First-principles data

MgCuP in P6<sub>3</sub>mc, (10-10) surface plane, film thickness 6.8 Å / r2SCAN / avg. NN distance r<sub>NN</sub>: 2.378 Å / height difference between the highest and lowest nuclei in the film: 5.607 Å / shortest interatomic distance: 2.200 Å
CsHgFCl<sub>2</sub> in P2<sub>1</sub>/m, (010) surface plane, film thickness 6.7 Å / PBEsol / avg. NN distance r<sub>NN</sub>: 2.411 Å / height difference between the highest and lowest nuclei in the film: 4.914 Å / shortest interatomic distance: 2.064 Å
TaNb<sub>6</sub>Mo<sub>2</sub> in C2/m, (100) surface plane, film thickness 14.6 Å / r2SCAN / avg. NN distance r<sub>NN</sub>: 2.725 Å / height difference between the highest and lowest nuclei in the film: 13.11 Å / shortest interatomic distance: 2.620 Å
Ba<sub>2</sub>HfSe<sub>4</sub> in I4/mmm, (100) surface plane, film thickness 7.7 Å / HSE06 / avg. NN distance r<sub>NN</sub>: 2.777 Å / height difference between the highest and lowest nuclei in the film: 5.775 Å / shortest interatomic distance: 2.484 Å
Mg<sub>5</sub>Cu in P-62m, (10-10) surface plane, film thickness 4.6 Å / r2SCAN / avg. NN distance r<sub>NN</sub>: 2.875 Å / height difference between the highest and lowest nuclei in the film: 2.989 Å / shortest interatomic distance: 2.851 Å
Au<sub>2</sub>SnSb in R-3m, (11-20) surface plane, film thickness 14.2 Å / r2SCAN / avg. NN distance r<sub>NN</sub>: 2.807 Å / height difference between the highest and lowest nuclei in the film: 12.20 Å / shortest interatomic distance: 2.740 Å
Mg<sub>4</sub>Ir<sub>2</sub>GeSi in P-6m2, (11-20) surface plane, film thickness 6.3 Å / r2SCAN / avg. NN distance r<sub>NN</sub>: 2.587 Å / height difference between the highest and lowest nuclei in the film: 4.697 Å / shortest interatomic distance: 2.281 Å
CuAsSe in Pnma, (100) surface plane, film thickness 11.6 Å / r2SCAN / avg. NN distance r<sub>NN</sub>: 2.344 Å / height difference between the highest and lowest nuclei in the film: 9.919 Å / shortest interatomic distance: 2.311 Å
Sr2CuO2ClI in I4mm, (100) surface, 5.9 Å film / r2SCAN / avg. NN distance r<sub>NN</sub>: 2.397 Å / height difference between the highest and lowest nuclei in the film: 5.503 Å / shortest interatomic distance: 1.910 Å
RbAu<sub>3</sub>Si in R3m, (11-20) surface plane, film thickness 17.0 Å / PBEsol / avg. NN distance r<sub>NN</sub>: 2.584 Å / height difference between the highest and lowest nuclei in the film: 17.04 Å / shortest interatomic distance: 2.312 Å
RuAsTe in P2<sub>1</sub>/c, (001) surface plane, film thickness 11.7 Å / r2SCAN / avg. NN distance r<sub>NN</sub>: 2.465 Å / height difference between the highest and lowest nuclei in the film: 10.26 Å / shortest interatomic distance: 2.332 Å
Cs<sub>2</sub>SnCl<sub>2</sub>I<sub>2</sub> in I4/mmm, (100) surface plane, film thickness 11.1 Å / HSE06 / avg. NN distance r<sub>NN</sub>: 3.068 Å / height difference between the highest and lowest nuclei in the film: 8.929 Å / shortest interatomic distance: 2.575 Å
Sc2TeSe in R-3m, (10-10) surface, 11.4 Å film / r2SCAN / avg. NN distance r<sub>NN</sub>: 2.707 Å / height difference between the highest and lowest nuclei in the film: 12.19 Å / shortest interatomic distance: 2.595 Å
CoPS in Pmn2<sub>1</sub>, (010) surface plane, film thickness 4.4 Å / r2SCAN / avg. NN distance r<sub>NN</sub>: 2.120 Å / height difference between the highest and lowest nuclei in the film: 3.925 Å / shortest interatomic distance: 2.085 Å
Ti<sub>5</sub>Te in Cmmm, (100) surface plane, film thickness 6.0 Å / r2SCAN / avg. NN distance r<sub>NN</sub>: 2.751 Å / height difference between the highest and lowest nuclei in the film: 4.035 Å / shortest interatomic distance: 2.720 Å
FePt4Pd, (101) film, about 11 Å thick, with Ni for the outermost Pt / PBEsol / avg. NN distance r<sub>NN</sub>: 2.544 Å / thickness excluding van der Waals radii: 9.097 Å / nearest-neighbour distance from a substitution site to the rest of the slab: 2.414 Å
Pu<sub>2</sub>Pt<sub>2</sub>In in P4/mbm, (100) surface plane, film thickness 11.3 Å / PBEsol (remark: not the ground state) / avg. NN distance r<sub>NN</sub>: 2.831 Å / height difference between the highest and lowest nuclei in the film: 9.974 Å / shortest interatomic distance: 2.785 Å
YbNiAl in P-62m, (10-10) surface plane, film thickness 22.8 Å / r2SCAN / avg. NN distance r<sub>NN</sub>: 2.636 Å / height difference between the highest and lowest nuclei in the film: 22.54 Å / shortest interatomic distance: 2.459 Å
TeSe<sub>2</sub> in C2/m, atomically thin sheet, layer count 3 / r²SCAN+D3(BJ) / avg. NN distance r<sub>NN</sub>: 2.530 Å / thickness excluding van der Waals radii: 10.12 Å / average interlayer spacing: 4.166 Å
V5Ru2Fe in I4/mmm, (100) surface, 6.2 Å film / r2SCAN / avg. NN distance r<sub>NN</sub>: 2.480 Å / height difference between the highest and lowest nuclei in the film: 4.181 Å / shortest interatomic distance: 2.348 Å
Ba<sub>3</sub>SiCl<sub>2</sub> in Immm, (100) surface plane, film thickness 4.7 Å / r2SCAN / avg. NN distance r<sub>NN</sub>: 3.029 Å / height difference between the highest and lowest nuclei in the film: 2.305 Å / shortest interatomic distance: 2.967 Å
MgY<sub>2</sub> in P4/mmm, (110) surface plane, film thickness 5.2 Å / r2SCAN / avg. NN distance r<sub>NN</sub>: 3.234 Å / height difference between the highest and lowest nuclei in the film: 2.944 Å / shortest interatomic distance: 3.190 Å
PtPd in P-6m2, (11-20) surface plane, film thickness 6.8 Å / r2SCAN / avg. NN distance r<sub>NN</sub>: 2.617 Å / height difference between the highest and lowest nuclei in the film: 5.379 Å / shortest interatomic distance: 2.550 Å
SrNiSi<sub>3</sub> in I4mm, (100) surface plane, film thickness 6.2 Å / r2SCAN / avg. NN distance r<sub>NN</sub>: 2.479 Å / height difference between the highest and lowest nuclei in the film: 4.450 Å / shortest interatomic distance: 2.231 Å
Mg4Pd3Au in R-3m, (11-20) surface, 9.0 Å film / r2SCAN / avg. NN distance r<sub>NN</sub>: 2.691 Å / height difference between the highest and lowest nuclei in the film: 7.002 Å / shortest interatomic distance: 2.628 Å
CrIr<sub>2</sub>Rh in I4/mmm, (100) surface plane, film thickness 3.8 Å / PBEsol / avg. NN distance r<sub>NN</sub>: 2.443 Å / height difference between the highest and lowest nuclei in the film: 2.344 Å / shortest interatomic distance: 2.430 Å
CsAgSe<sub>4</sub> in P2<sub>1</sub>2<sub>1</sub>2<sub>1</sub>, (100) surface plane, film thickness 8.6 Å / PBEsol / avg. NN distance r<sub>NN</sub>: 2.587 Å / height difference between the highest and lowest nuclei in the film: 8.923 Å / shortest interatomic distance: 2.303 Å
Nb2Co2GaSb in I-42d, (110) surface, 6.1 Å film / r2SCAN / avg. NN distance r<sub>NN</sub>: 2.434 Å / height difference between the highest and lowest nuclei in the film: 4.590 Å / shortest interatomic distance: 2.389 Å
Heusler ScPd<sub>2</sub>Pb, (110) surface plane, film thickness 4.7 Å / r2SCAN / avg. NN distance r<sub>NN</sub>: 2.693 Å / height difference between the highest and lowest nuclei in the film: 2.900 Å / shortest interatomic distance: 2.627 Å
Y2BiTe in R-3m, (11-20) surface, 8.7 Å film / r2SCAN / avg. NN distance r<sub>NN</sub>: 3.052 Å / height difference between the highest and lowest nuclei in the film: 7.237 Å / shortest interatomic distance: 2.976 Å
La<sub>2</sub>RhAl<sub>4</sub>Ge<sub>2</sub> in I4/mmm, (100) surface plane, film thickness 4.3 Å / r2SCAN / avg. NN distance r<sub>NN</sub>: 2.651 Å / height difference between the highest and lowest nuclei in the film: 2.981 Å / shortest interatomic distance: 2.486 Å
Hf<sub>3</sub>Si, film with its surfaces parallel to the (111) planes, thickness ≈ 7 Å, Nb substituted for the outermost Hf / PBEsol / avg. NN distance r<sub>NN</sub>: 2.815 Å / thickness excluding van der Waals radii: 4.759 Å / nearest-neighbour distance from a substitution site to the rest of the slab: 2.758 Å